tetragonal GaZnSr6 in I4/mmm
functional: r²SCAN
C11: 33.0 GPa
C12: 11.7 GPa
C13: 10.7 GPa
C33: 30.5 GPa
C44: 11.5 GPa
C66: 19.0 GPa